Calculated properties

B3P2Sb (space group P3m1, #156) ((0001) in-plane biaxial strain of +1.5%) was studied in AM05, where its calculated energy band gap equals 0.3 eV. Within r2SCAN, ScTaAu8 (space group P4/m, #83) is found to have a density of states within about 0.4 eV of the Fermi energy of 0.352 states/eV per atom and a highest zone-center phonon frequency of the computed cell of 221.1 cm-1.